Computed values

crystal & case & functional & remark & result \\
\hline
the reaction H2* → 2 H* on Ru(10-15) precovered with 1.8 chd per nm² & 1.69 nm² cell, chd: 1,3-cyclohexadiene & harmonic transition-state theory on optB88-vdW//rev-vdW-DF2 & the same calculation in rev-vdW-DF2 missed its lab check on clean surfaces' barriers & log10 of the backward rate constant in s⁻¹ (300 °C, per site at unit coverages) 7.5; log10 of the reaction probability per collision from the gas (300 °C, if the layer doesn't block it) 0.0 \\
elementary step SiHCl$_3$* → SiHCl$_2$* + Cl* on RuSi(110) (CsCl structure, Ru/Si termination) precovered with 7.2 Cl nm⁻² & supercell area of 0.97 nm² & harmonic transition-state theory on r2SCAN+rVV10//rev-vdW-DF2 & the same calculation in rev-vdW-DF2 missed its lab check on clean surfaces' barriers; the layer rearranges into a higher form than its reference, and a lower one may exist; an adsorbed state may be short-lived; the surface itself rearranges; DFT didn't follow the whole path & log10 of the backward rate constant in s⁻¹ (300 °C, per site at unit coverages) 1.1 \\
reaction Rh(C2H4)2(Cp)* + O* → Rh(cyclo[CCHCHCHCH])(C2H4)2* + OH* on Rh(111) & - & harmonic transition-state theory on rev-vdW-DF2 & this method missed its lab check on barriers; an adsorbate's ring lies on the surface, and has nearly left its metal & log10 of the backward rate constant in s⁻¹ (300 °C, per site at unit coverages) -8.8 \\
the reaction PH3* → PH2* + H* on Si-terminated hexagonal MoSi2(10-11) & - & harmonic transition-state theory on optB88-vdW//rev-vdW-DF2 & the same calculation in rev-vdW-DF2 missed its lab check on barriers; the surface itself rearranges & log10 of the backward rate constant in s⁻¹ (300 °C, per site at unit coverages) 1.2 \\
reaction Si2Cl6* → 2 SiCl3* on Ni-terminated δ-Ni2Si(100) (axes b < a < c) precovered with 1.9 PF3 per nm² & supercell area of 1.05 nm² & harmonic transition-state theory on RPBE//rev-vdW-DF2 & close to its periodic image, so may depend on the cell's size; only an estimate, as no saddle converged & log10 of the backward rate constant in s⁻¹ (300 °C, per site at unit coverages) -16.3 \\
the reaction Ti(C6H6)2* → Ti(cyclo[CCHCHCHCHCH])(C6H6)* + H* on Si-terminated TiSi(210) (axes b < c < a) & - & harmonic transition-state theory on r2SCAN+rVV10//rev-vdW-DF2 & the same calculation in rev-vdW-DF2 missed its lab check on barriers; an adsorbate's ring lies on the surface, and has nearly left its metal & log10 of the backward rate constant in s⁻¹ (300 °C, per site at unit coverages) 5.1 \\
reaction MoCp2Cl2* + H* → MoCp2Cl* + HCl* on Mo(110) & - & harmonic transition-state theory on RPBE//rev-vdW-DF2 & an adsorbate's ring lies on the surface, and has nearly left its metal; the barrier may be far too high, as the path may not begin at the reactant's lowest pose; the path's real top is probably higher; probably too high; only an estimate, as no saddle converged & log10 of the backward rate constant in s⁻¹ (300 °C, per site at unit coverages) -12.1 \\
NH$_2$* + O* → NH* + OH* step on the (100) surface of Ir & - & harmonic transition-state theory on optB88-vdW//rev-vdW-DF2 & the same calculation in rev-vdW-DF2 missed its lab check on barriers & log10 of the backward rate constant in s⁻¹ (300 °C, per site at unit coverages) 11.6 \\
surface reaction SiHCl$_3$(ad) → SiHCl$_2$(ad) + Cl(ad) on the Si termination of tetragonal WSi$_2$(112) in the presence of preadsorbed Si (14.5 atoms per nm²) & supercell area of 1.24 nm² & harmonic transition-state theory on r2SCAN+rVV10//rev-vdW-DF2 & the same calculation in rev-vdW-DF2 missed its lab check on clean surfaces' barriers; the surface itself rearranges; an adsorbed state may be short-lived; the search may have missed a lower arrangement of the layer; the saddle is mainly another motion than the bond's breaking & log10 of the backward rate constant in s⁻¹ (300 °C, per site at unit coverages) -4.5 \\
splitting of adsorbed SiCl$_2$ into adsorbed SiCl and one chlorine adatom on Si-terminated Mo$_3$Si(110) with silicon predeposited at an areal density of 14.8 atoms/nm² & supercell area of 1.35 nm² & harmonic transition-state theory on r2SCAN+rVV10//rev-vdW-DF2 & the same calculation in rev-vdW-DF2 missed its lab check on clean surfaces' barriers; the surface itself rearranges; the layer rearranges into a higher form than its reference, and a lower one may exist; the layer has a lower arrangement that the search missed & log10 of the backward rate constant in s⁻¹ (300 °C, per site at unit coverages) 8.6 \\
reaction Ru(acac)2(CO)2* → Ru(acac)2(CO)* + CO* on Al/Ru-terminated RuAl(110) & acac: acetylacetonate & harmonic transition-state theory on RPBE//rev-vdW-DF2 & - & log10 of the backward rate constant in s⁻¹ (300 °C, per site at unit coverages) 2.5; log10 of the reaction probability per collision from the gas (300 °C) -11.1 \\
the reaction SiH3Cl* → SiH2Cl* + H* on Co/Si-terminated CoSi(100) precovered with 3.4 CH2CHCH2 per nm² & 1.17 nm² cell & harmonic transition-state theory on RPBE//rev-vdW-DF2 & the layer rearranges into a higher form than its reference, and a lower one may exist & log10 of the backward rate constant in s⁻¹ (300 °C, per site at unit coverages) 8.0; log10 of the reaction probability per collision from the gas (300 °C, if the layer doesn't block it) -10.0 \\
reaction Si$_3$H$_8$* → SiH$_3$SiH$_2$* + SiH$_3$* on Si-terminated NbSi$_2$(10-12) whose surface already holds 3.9 N(CH$_3$)$_2$ per nm² & supercell area of 1.53 nm² & harmonic transition-state theory on optB88-vdW//rev-vdW-DF2 & the same calculation in rev-vdW-DF2 missed its lab check on clean surfaces' barriers; the surface itself rearranges; the layer rearranges into a higher form than its reference, and a lower one may exist; an adsorbed state may be short-lived; only an estimate, as no saddle converged & log10 of the backward rate constant in s⁻¹ (300 °C, per site at unit coverages) -3.4 \\
reaction SiBr* + H* → HBr* + Si* on Si/Ti-terminated C54-TiSi2(131) (axes a < b < c) & - & harmonic transition-state theory on optB88-vdW//rev-vdW-DF2 & the same calculation in rev-vdW-DF2 missed its lab check on barriers; the saddle is mainly another motion than the bond's breaking & log10 of the backward rate constant in s⁻¹ (300 °C, per site at unit coverages) 12.3 \\
reaction AlH(CH3)2* → AlH(CH3)* + CH3* on Al/Ni-terminated NiAl(110) precovered with 2.4 dmap per nm² & 1.64 nm² cell, dmap: 1-dimethylamino-2-propoxide & harmonic transition-state theory on rev-vdW-DF2 & this method missed its lab check on clean surfaces' barriers; the layer rearranges into a lower form than its reference; the layer has a lower arrangement that the search missed & log10 of the backward rate constant in s⁻¹ (300 °C, per site at unit coverages) 4.1 \\